First-principles data

Formula  Symmetry  Functional  Remark  Result
CsCl-type TbMg(100) deposited on orthorhombic YCuS$_2$(101)  -  r²SCAN+rVV10  -  minimum atom–atom distance between film and substrate 2.81 Å; interfacial dipole -0.888 eV
P-3m1 SrZn2P2(0001) on F-43m InP(111)B  -  r²SCAN+rVV10 with HSE06 band edges  -  valence band discontinuity ΔE$_v$ (positive if higher in SrZn$_2$P$_2$) 0.342 eV; conduction band discontinuity ΔE$_c$ (positive if higher in SrZn$_2$P$_2$) 0.406 eV
WSi$_2$/Si(110) Schottky contact  -  r2SCAN meta-GGA  -  interface energy E$_{int}$ 1.68 J/m^2
sulvanite-type Cu$_3$VSe$_4$(110) deposited on hexagonal AlN(11$\bar{2}$0)  -  r²SCAN+rVV10  -  separation work 0.942 J/m^2; minimum atom–atom distance between film and substrate 1.91 Å; interfacial dipole -0.303 eV
SnO on HfS2  -  r²SCAN+rVV10 with HSE06 band edges  -  conduction band discontinuity ΔE$_c$ (positive if higher in SnO) 2.59 eV
ζ-Ti$_4$N$_3$  -  r²SCAN+rVV10  -  work of adhesion to sapphire(0001) (r2SCAN+rVV10) 1.65 J/m^2
cubic BaSe(100) on a trigonal La$_2$O$_3$(0001) substrate  -  r²SCAN+rVV10 with HSE06 band edges  -  valence band discontinuity ΔE$_v$ (positive if higher in BaSe) 1.34 eV; conduction band discontinuity ΔE$_c$ (positive if higher in BaSe) -1.27 eV
rhombohedral Sb$_2$Te$_3$(0001) deposited on cubic Mg$_2$Si(111)  -  r²SCAN+rVV10  -  separation work 0.658 J/m^2; minimum atom–atom distance between film and substrate 2.87 Å; interfacial dipole 1.27 eV
trigonal La$_2$O$_2$S(0001) contacted by cubic Ca(111), fit 2  -  r²SCAN+rVV10 with HSE06 band edges  this method failed a lab check: a barrier's change between two metals on one substrate  barrier height Φ$_{Bn}$ 0.355 eV; barrier height Φ$_{Bp}$ 3.73 eV
rhombohedral InSe(0001) on a cubic PbS(111) substrate  -  r²SCAN+rVV10 with HSE06 band edges  -  valence band discontinuity ΔE$_v$ (positive if higher in InSe) -1.17 eV; conduction band discontinuity ΔE$_c$ (positive if higher in InSe) -0.487 eV
Hg$_{0.125}$Cd$_{0.5625}$Mg$_{0.3125}$S$_{0.5625}$Se$_{0.4375}$/MgS$_{0.5}$Se$_{0.3125}$Te$_{0.1875}$, (001) orientation, at the in-plane lattice constant of Cd$_{0.5}$Mg$_{0.5}$Se  -  HSE06+SOC  -  conduction band discontinuity ΔE$_c$ (positive if higher in MgS$_{0.5}$Se$_{0.3125}$Te$_{0.1875}$) 1.14 eV; valence band discontinuity ΔE$_v$ (positive if higher in Hg$_{0.125}$Cd$_{0.5625}$Mg$_{0.3125}$S$_{0.5625}$Se$_{0.4375}$) 0.0132 eV; calculated band gap of Hg$_{0.125}$Cd$_{0.5625}$Mg$_{0.3125}$S$_{0.5625}$Se$_{0.4375}$ 1.96 eV; calculated band gap of MgS$_{0.5}$Se$_{0.3125}$Te$_{0.1875}$ 3.12 eV
tetragonal Mo$_5$Si$_3$(110) deposited on orthorhombic BaMgF$_4$(010)  -  r²SCAN+rVV10  -  minimum atom–atom distance between film and substrate 2.17 Å; interfacial dipole 1.26 eV
F-43m InP(110) on I4/mmm Ba2ZrS4(001)  -  r²SCAN+rVV10 with HSE06 band edges  -  valence band discontinuity ΔE$_v$ (positive if higher in InP) 0.807 eV; conduction band discontinuity ΔE$_c$ (positive if higher in InP) 0.827 eV
spinel ZnIn2O4  Fd-3m  G₀W₀@r²SCAN, before the exciton  -  calculated G₀W₀ quasiparticle gap (excitonic effects neglected) 3.27 eV
β-ThCl$_4$(100) deposited on mullite-type Bi$_2$Al$_4$O$_9$(001)  -  r²SCAN+rVV10  -  separation work 0.642 J/m^2; minimum atom–atom distance between film and substrate 2.37 Å; interfacial dipole 2.30 eV
tetragonal Cu$_2$WS$_4$(001) contacted by 3C-Ag(100)  -  r²SCAN+rVV10 with HSE06 band edges  this method failed a lab check: a barrier's change between two metals on one substrate  barrier height Φ$_{Bn}$ 0.480 eV; barrier height Φ$_{Bp}$ 1.82 eV
P63/mmc Tl(10-10) on R-3c Al6Ge5(10-11)  -  r²SCAN+rVV10 with HSE06 band edges  this method failed a lab check: a barrier's change between two metals on one substrate  barrier height Φ$_{Bn}$ 0.411 eV; barrier height Φ$_{Bp}$ 0.397 eV
cubic CsF(100) deposited on cubic BaF$_2$(110)  -  r²SCAN+rVV10  -  separation work 0.574 J/m^2; minimum atom–atom distance between film and substrate 2.69 Å; interfacial dipole -0.306 eV
C2/c CaGa4O7(110) on R-3m Ba3As2O8(0001)  -  r²SCAN+rVV10  -  separation work 0.975 J/m^2; minimum atom–atom distance between film and substrate 1.87 Å; interfacial dipole 1.95 eV
Al(111)/rhombohedral trifluoride-type AlF$_3$(10$\bar{1}$0)  -  r²SCAN+rVV10 with HSE06 band edges  -  barrier height Φ$_{Bn}$ 1.82 eV
P42/mnm FeF2(110) on P21/c TaON(11-1)  -  r²SCAN+rVV10 with HSE06 band edges  -  valence band discontinuity ΔE$_v$ (positive if higher in FeF$_2$) 1.26 eV; conduction band discontinuity ΔE$_c$ (positive if higher in FeF$_2$) 1.89 eV
Fm-3m Ir(100) on R-3m RbLaO2(10-14)  -  r²SCAN+rVV10 with HSE06 band edges  this method failed a lab check: a barrier's change between two metals on one substrate  barrier height Φ$_{Bn}$ 2.18 eV; barrier height Φ$_{Bp}$ 2.57 eV
tetragonal CuGaS$_2$(110) deposited on cubic Si(100), fit 3  -  r²SCAN+rVV10  -  separation work 1.19 J/m^2; minimum atom–atom distance between film and substrate 2.16 Å; interfacial dipole 0.301 eV
Mo(110)/monolayer ZrSe$_3$  -  r²SCAN+rVV10  the sheet didn't stay whole  unrelaxed interfacial cleavage energy 2.38 J/m^2; out-of-plane spacing between the 2D layer and the electrode 2.31 Å; WF of the contact 4.73 eV; shift of the vacuum level caused by the 2D overlayer 0.192 eV